Simulation summary

Li8GeO6 (space group R-3), +1.6% biaxial strain in the (0001) plane, other dimensions held by HSE06 hybrid DFT => theoretical band gap 5.8 eV